Q: What does r2SCAN+rVV10 give for C2H6KN4O4P [Fdd2]?
A: The RMS atomic displacement (K, a axis, 298 K) is 0.141 Å, the rms vibrational amplitude of K in the b direction at 298 K is 0.160 Å, the square root of the c-axis mean-square displacement (MSD) of K at 298 K is 0.146 Å, the RMS atomic displacement (C, a axis, 298 K) is 0.115 Å, the rms vibrational amplitude of C in the b direction at 298 K is 0.107 Å and the square root of the c-axis mean-square displacement (MSD) of C at 298 K is 0.124 Å.